Calculated properties

When D022 TaPt3 (space group I4/mmm) is calculated with r2SCAN, the bulk modulus B is 287 GPa.